[r2SCAN, with independent particles] TaWAs2 (P-6m2): film's extinction coefficient k at 193 nm = 2.76, film's refractive index n at 193 nm = 2.48, thickness for an optical density of 3 at 193 nm = 37 nm
[Boltzmann equation in r2SCAN+U] 2H-CuYO2 (P63/mmc, No. 194), temperature: 300: mean lattice thermal conductivity in r2SCAN+U at 300 K = 23.8 W/(m K), lattice thermal conductivity in its worst direction at 300 K by the Boltzmann equation in r2SCAN+U = 20.95 W/(m K), ratio of the best direction's lattice thermal conductivity to the worst's at 300 K by the Boltzmann equation in r2SCAN+U = 1.42, mean width of the phonons, as a share of their frequency, at 300 K by the Boltzmann equation in r2SCAN+U = 1.55 %, share of the lattice thermal conductivity that is tunnelling between modes at 300 K by the Boltzmann equation in r2SCAN+U = 0.62 %
[Boltzmann equation in PET-OMat, on a structure that the potential relaxed and DFT didn't] VTiO4 (P21/m, No. 11), temperature: 300: share of the lattice thermal conductivity that is tunnelling between modes at 300 K by the Boltzmann equation in a learned potential = 16.93 %, share of the heat-carrying phonons' scattering that is by four-phonon collisions at 300 K by the Boltzmann equation in a learned potential = 10.6 %, free path beyond which half of the heat is carried at 300 K by the Boltzmann equation in a learned potential = 15.1 nm, lattice thermal conductivity along a at 300 K by the Boltzmann equation in a learned potential = 3.11 W/(m K), lattice thermal conductivity along b at 300 K by the Boltzmann equation in a learned potential = 6.18 W/(m K), lattice thermal conductivity along c at 300 K by the Boltzmann equation in a learned potential = 3.10 W/(m K)
[a learned potential, on a structure that the potential relaxed and DFT didn't] NiLi5N4 (P4/m, No. 83): volume by a learned potential, on a structure that it relaxed and DFT didn't = 7.68 Å³ per atom, formation energy by a learned potential, on a structure that it relaxed and DFT didn't = -0.233 eV per atom, energy above rivals by a learned potential, on a structure that it relaxed and DFT didn't = 106 meV per atom
[DD-RSH-CAM with spin-orbit coupling] CsGeTe2 (P21/c, No. 14): computed band gap = 1.6 eV
[AMSET without the carriers' screening of phonons (r2SCAN's bands fitted to HSE06's, with spin-orbit coupling)] CuTeSeI (P21/c, No. 14), temperature: 600, bands: hse06, carriers: holes, doping: 19: mobility of holes at 600 K by AMSET = 3 cm²/(V s), mobility of holes at 600 K by AMSET along the second-best axis = 2 cm²/(V s), share of polar phonons in the pure crystal's scattering of holes at 600 K = 88 %, rate at which polar phonons scatter holes in the pure crystal at 600 K = 203.8 per ps, mobility with 10¹⁹ holes per cm³ at 600 K by AMSET = 2 cm²/(V s), conductivity with 10¹⁹ holes per cm³ at 600 K by AMSET = 3 S/cm
[r2SCAN+rVV10] ordered GeTe0.75Se0.25 (R3m, No. 160): volume = 26 Å³ per atom
[DFT-r2SCAN] Ta3Ge (Cmcm, No. 63), (023) surface: work function = 4.5 eV
[r2SCAN+rVV10] rhombohedral graphite (C) (R-3m, No. 166): shear modulus = 121 GPa, Young's modulus = 292 GPa [experiment: C (diamond, Fd-3m): shear modulus = 534 GPa (natural diamond), Young's modulus = 1000 GPa (type IIa)]
[DFT-r2SCAN] YTiTaO6 (Cm), (10-1) surface: surface energy = 0.9 J/m²
[DFT-r2SCAN] π-phase Ni2Cr3N: net moment = 0.0 μB per atom
[r2SCAN+rVV10] Bi5Sb3S12 (R3, No. 146): net moment = 0.0 μB per atom
[r2SCAN+U] Ni2K2O3 (P21/c, No. 14): largest atomic moment = 1.60 μB, magnetisation = 0.00 T, lead of parallel spins over the best other order = -38 meV per magnetic atom
[DFT-PBEsol] inverse perovskite InTi3N: bulk modulus = 169 GPa
[r2SCAN+rVV10] HgMg2Te3 (Cc, No. 9): computed Kane energy of the transition across the least direct gap = 9.83 eV
[DFT-r2SCAN] AlMg6LiO8 (Fm-3m, No. 225): electronic permittivity by r2SCAN = 2.97
[r2SCAN+U, with HSE06's ε∞] CuGd3O6 (P-1, No. 2): static permittivity = 18
[DFT-r2SCAN] KCs2SbF6 (I4/m, No. 87): quadrupole coupling of ¹²¹Sb = 0.07 mm/s
[strained cells' stresses (r2SCAN)] GaTlTe2 (I4/mcm, No. 140), temperature: 600, bands: hse06, carriers: electrons, doping: 19: longitudinal modulus, as AMSET was given it = 44 GPa
[DFT-r2SCAN] W2N (P63/mmc, No. 194), (10-10) surface: work function = 4.9 eV
[DFT-r2SCAN] NbTi2Al2LiO10 (Amm2, No. 38) (remark: without LO-TO splitting): top optical phonon = 876 cm⁻¹
[r2SCAN+rVV10] SnSbSe (P3m1, No. 156): energy of formation = -0.3 eV per atom
[Meep, on r2SCAN] Ir2BaB2 (I4/mmm, No. 139): wire-grid extinction ratio at 248 nm = 33.3 dB, wire-grid transmittance at 248 nm = 44 %
[DFT-r2SCAN] TiAlScMgO6 (R3, No. 146): energy of formation = -3.4 eV per atom
[DFT-r2SCAN] BiCl3 (R-3c, No. 167): computed band gap = 2.6 eV
[DFT-HSE06] Cd2CuTlSb2Se2S4 (I-4, No. 82): computed band gap = 2.0 eV
[r2SCAN+rVV10] Ba2SnSbO6 (I4/mmm), (101) surface: surface energy = 1.1 J/m²
[r2SCAN+rVV10] Sn2Se3 (Pnma, No. 62): density = 5.84 g/cm³, energy above competing phases = 6 meV/atom, cohesive energy = 3.46 eV/atom
[DFT-r2SCAN] VAlO4 (I41md, No. 109): energy of formation = -2.8 eV per atom
[HSE06+D3] NaGeTaO5 (C2/c, No. 15): computed least direct gap = 5.25 eV, computed band gap with spin-orbit coupling = 5.23 eV, density = 5.91 g/cm³, energy above competing phases = 13 meV/atom
[DFT-r2SCAN] Be4Ir4Ba (P42/n, No. 86): density = 11.69 g/cm³, energy above competing phases = 165 meV/atom, cohesive energy = 5.45 eV/atom, states at Fermi level = 0.53 per eV per atom
[DFT-r2SCAN] ZnCu2SiTeS3 (Cm, No. 8), (110) surface: surface energy = 0.4 J/m²